Simulation summary

tetragonal intermetallic TaW5Mo4 in P4/mmm, (110) facet, 6.7 Å film | BEEF-vdW | electronic DOS in a window of about ±0.2 eV centered on the Fermi energy 1.016 states/eV per atom
D024 TiPt3 in P63/mmc, (0001) surface, 6.7 Å film | optB86b-vdW | electronic DOS in a window of about ±0.2 eV centered on the Fermi energy 0.711 states/eV per atom